Task: estimate the r2SCAN meta-GGA result for Ba2Pd4Sn3Ge [P-4m2, #115].
Answer: absorption of a small sphere in water (400 to 700 nm) 35 μm²/μm³ and absorption of a small sphere in water (700 to 1350 nm) 4.8 μm²/μm³

Task: estimate the r2SCAN meta-GGA result for NiCu2Al2 [C2/c].
Answer: absorption of a small sphere in water (400 to 700 nm) 16 μm²/μm³ and absorption of a small sphere in water (700 to 1350 nm) 6.4 μm²/μm³

Task: estimate the r2SCAN meta-GGA result for Ti7WN8 [Fm-3m, #225].
Answer: absorption of a small sphere in water (400 to 700 nm) 47 μm²/μm³ and absorption of a small sphere in water (700 to 1350 nm) 1.5 μm²/μm³

Q: What does r2SCAN meta-GGA give for Au5InSb [P4/mmm, #123]?
A: The absorption of a small sphere in water (400 to 700 nm) is 20 μm²/μm³ and the absorption of a small sphere in water (700 to 1350 nm) is 2.0 μm²/μm³.

Q: What does r²SCAN+rVV10 give for BaGaSbF [P4/nmm, #129]?
A: The absorption of a small sphere in water (400 to 700 nm) is 13 μm²/μm³ and the absorption of a small sphere in water (700 to 1350 nm) is 9.8 μm²/μm³.

Q: What does r2SCAN meta-GGA give for MnRhPtGa [I-4m2, #119]?
A: The absorption of a small sphere in water (400 to 700 nm) is 11 μm²/μm³ and the absorption of a small sphere in water (700 to 1350 nm) is 3.4 μm²/μm³.

Task: estimate the r2SCAN meta-GGA result for MgPd6Te [P4/mmm, #123].
Answer: absorption of a small sphere in water (400 to 700 nm) 15 μm²/μm³ and absorption of a small sphere in water (700 to 1350 nm) 4.1 μm²/μm³

Task: estimate the r2SCAN meta-GGA result for Au3AlSn [C2/m, #12].
Answer: absorption of a small sphere in water (400 to 700 nm) 17 μm²/μm³ and absorption of a small sphere in water (700 to 1350 nm) 2.8 μm²/μm³